First-principles data

[PET-OMat-S (machine-learned potential)] Co4Si4TiV2Zr [Pm], -2% biaxial strain parallel to (001): strain energy = 9.727 meV atom⁻¹, half-trace of the in-plane stress tensor (compression negative) = -6.163 GPa
[r2SCAN] Al3As2Sb [P3m1], (0001) biaxial strain, ε∥ = +1%, ε⊥ = 0: effective mass of electrons = 0.21 mₑ